At the vdW-DF-cx level, HfTaSe3Te in P3m1 shows a N(E) within ~0.4 eV of EF of 0.375 states/eV per atom.